DFT results

Calculations on Li4TiSnO6 (space group C2/m) with WC (remark: doubtful) yield a mean electron effective mass of 0.63 m_e.